Calculated properties

Formula & Symmetry & System & Functional & Electron effective mass m* [m_0] \\
\hline
SnSi2O6 & C2 & +2.4% biaxial strain in the (100) plane, other dimensions held & PBEsol & 0.59 \\